Formula & Space group & Case & Method & I LVM energy (lowest of 3 modes, fixed host) [meV] & Second-lowest of the three local vibrational mode energies of I (host atoms fixed) [meV] & Highest vibrational mode energy ħω of I (host atoms fixed) [meV] \\
\hline
NiAl & Pm-3m & I trapped at a vacancy of Ni, I next to 8 Al and 6 Ni & DFT-r2SCAN & 17 & 17 & 17 \\